DFT results

Compound  Case  Theory  Remark  Result
gaseous PMe2Ph  name: dimethyl(phenyl)phosphine  ωB97M-V without VV10//ωB97X-D3(BJ)  -  dipole moment 1.19 D
gaseous Al(N(CH3)2)2F  -  PBE0-D3(BJ)  -  dipole moment 1.98 D; HOMO energy -6.17 eV; calculated HOMO-LUMO gap 5.72 eV; zero-point energy 440.1 kJ/mol; standard entropy at 298 K 433 J/(mol K)
gaseous CH3NHCH2CH2N(CH3)CH3  -  PBE0-D3(BJ)  -  dipole moment 0.42 D; HOMO energy -6.19 eV; calculated HOMO-LUMO gap 6.02 eV; zero-point energy 511.8 kJ/mol; standard entropy at 298 K 390 J/(mol K)
isolated neutral O–Bi atom pair  lowest electronic state found, positive if the Bi end is positive  scalar-relativistic r2SCAN  -  dipole moment (1.1 Å apart) -2.48 D; dipole moment (1.2 Å apart) -1.13 D; dipole moment (1.3 Å apart) -0.05 D; dipole moment (1.4 Å apart) 0.84 D; dipole moment (1.5 Å apart) 1.61 D; dipole moment (1.6 Å apart) 2.27 D
gaseous GeClBr2  name: dibromochlorogermyl radical  ωB97M-V without VV10//ωB97X-D3(BJ)  -  dipole moment 1.08 D
gaseous SeO2Cl2  name: dichlorodioxoselenium  ωB97M-V without VV10//ωB97X-D3(BJ)  -  dipole moment 2.31 D
isolated neutral Ca–Ta atom pair  lowest electronic state found, positive if the Ta end is positive  scalar-relativistic r2SCAN  -  dipole moment (1.3 Å apart) -0.25 D; dipole moment (1.4 Å apart) -0.99 D; dipole moment (1.5 Å apart) -1.54 D; dipole moment (1.6 Å apart) -2.12 D; dipole moment (1.8 Å apart) -5.05 D; dipole moment (2 Å apart) -4.39 D
gaseous WCl4  -  PBE0-D3(BJ)  -  dipole moment 0.00 D; HOMO energy -6.56 eV; calculated HOMO-LUMO gap 3.63 eV; zero-point energy 12.4 kJ/mol; standard entropy at 298 K 379 J/(mol K)
gaseous HfCl4  -  PBE0-D3(BJ)  -  dipole moment 0.00 D; HOMO energy -9.70 eV; calculated HOMO-LUMO gap 7.60 eV; zero-point energy 12.5 kJ/mol; standard entropy at 298 K 368 J/(mol K)
gaseous RuHF3  name: trifluorohydridoruthenium  ωB97M-V without VV10//ωB97X-D3(BJ)  a ground state's spin is unsure  dipole moment 0.01 D
gaseous Nb(vinyl)F4  -  PBE0-D3(BJ)  -  dipole moment 2.03 D; HOMO energy -8.91 eV; calculated HOMO-LUMO gap 5.97 eV; zero-point energy 133.7 kJ/mol; standard entropy at 298 K 392 J/(mol K); harmonic wavenumber of the strongest infrared band 687 cm-1
gaseous Pt(SiH2Cl)Cl3(CO)  -  ωB97X-D3(BJ)  a species has a lower, rearranged form  dipole moment 1.28 D
gaseous ScCp2(iBu)  -  PBE0-D3(BJ)  -  dipole moment 0.63 D; HOMO energy -5.85 eV; calculated HOMO-LUMO gap 4.74 eV; zero-point energy 759.2 kJ/mol; standard entropy at 298 K 505 J/(mol K); harmonic wavenumber of the strongest infrared band 802 cm-1
gaseous C3F8  name: octafluoropropane  ωB97M-V without VV10//ωB97X-D3(BJ)  -  dipole moment 0.13 D; mean static electronic polarizability 6.82 Å³
gaseous SnClI  name: chloroiodotin  ωB97M-V without VV10//ωB97X-D3(BJ)  -  dipole moment 2.81 D
gaseous Si(OCH2)(OCH3)3  -  ωB97X-D3(BJ)  -  dipole moment 0.92 D
gaseous Zn(acnac)2  acnac: 4-methylamino-3-penten-2-onato  PBE0-D3(BJ)  -  dipole moment 3.05 D; HOMO energy -5.79 eV; calculated HOMO-LUMO gap 5.03 eV; zero-point energy 805.1 kJ/mol; standard entropy at 298 K 620 J/(mol K); harmonic wavenumber of the strongest infrared band 1573 cm-1
gaseous [LaPh3]2  -  PBE0-D3(BJ)  -  dipole moment 1.52 D; HOMO energy -6.11 eV; calculated HOMO-LUMO gap 4.30 eV; zero-point energy 1410.0 kJ/mol; standard entropy at 298 K 945 J/(mol K); harmonic wavenumber of the strongest infrared band 720 cm-1
gaseous Hf(tBu)(OMe)3  name: (tert-butyl)trimethoxohafnium  ωB97M-V without VV10//ωB97X-D3(BJ)  -  dipole moment 1.89 D
gaseous CMe4  name: neopentane  ωB97M-V without VV10//ωB97X-D3(BJ)  -  dipole moment 0.00 D; mean static electronic polarizability 9.80 Å³
gaseous OsOCl  name: chlorooxoosmium  ωB97M-V without VV10//ωB97X-D3(BJ)  -  dipole moment 1.08 D
gaseous WO(NH2)(OH)Cl2  -  ωB97X-D3(BJ)  -  dipole moment 4.10 D
gaseous YCl2(OEt)  name: dichloro(ethoxo)yttrium  ωB97M-V without VV10//ωB97X-D3(BJ)  -  dipole moment 3.28 D
gaseous PH3  -  PBE0-D3(BJ)  -  dipole moment 0.63 D; HOMO energy -7.89 eV; calculated HOMO-LUMO gap 7.65 eV; zero-point energy 62.8 kJ/mol; standard entropy at 298 K 210 J/(mol K)
gaseous Ga(OMe)  name: methoxogallium  ωB97M-V without VV10//ωB97X-D3(BJ)  -  dipole moment 0.88 D
gaseous PbBr  -  PBE0-D3(BJ)  spin-orbit coupling is treated only roughly  dipole moment 3.36 D; HOMO energy -4.86 eV; calculated HOMO-LUMO gap 1.74 eV; zero-point energy 1.3 kJ/mol; standard entropy at 298 K 273 J/(mol K); harmonic wavenumber of the strongest infrared band 211 cm-1
gaseous GaF2  -  PBE0-D3(BJ)  -  dipole moment 2.44 D; HOMO energy -7.85 eV; calculated HOMO-LUMO gap 3.43 eV; zero-point energy 8.9 kJ/mol; standard entropy at 298 K 279 J/(mol K); harmonic wavenumber of the strongest infrared band 678 cm-1
gaseous VHCl3  -  ωB97X-D3(BJ)  -  dipole moment 0.64 D
gaseous Ge(NMe2)3  name: tris(dimethylamido)germanium  ωB97M-V without VV10//ωB97X-D3(BJ)  -  dipole moment 0.09 D
gaseous Rh(SiH2Cl)(MeCp)Cl  -  ωB97X-D3(BJ)  -  dipole moment 5.93 D
isolated neutral Ni–Hf atom pair  lowest electronic state found, positive if the Hf end is positive  scalar-relativistic r2SCAN  -  dipole moment (1.3 Å apart) 3.14 D; dipole moment (1.4 Å apart) 2.21 D; dipole moment (1.5 Å apart) 1.33 D; dipole moment (1.6 Å apart) 1.44 D; dipole moment (1.8 Å apart) 1.68 D; dipole moment (2 Å apart) 1.95 D
gaseous Mo(NHSiH2NHSiH2F)F5  -  ωB97X-D3(BJ)  -  dipole moment 2.92 D